compound & functional & remark & energy barrier for migration along [1-100] of the pair formed by Cl on a Ru site and a Ru vacancy [eV] & energy barrier for migration along [11-2-6] of the pair formed by Cl on a Ru site and a Ru vacancy [eV] & Cl interstitial(cy) migration barrier along [1-100] [eV] & Cl interstitial(cy) migration barrier along [11-2-6] [eV] \\
\hline
boundary diffusion of Cl in hcp Ru along the (11-21)[1-100] symmetric tilt boundary & GGA-PBEsol & the same calculation in r2SCAN missed its lab check & 2.22 & 2.32 & 0.83 & 0.95 \\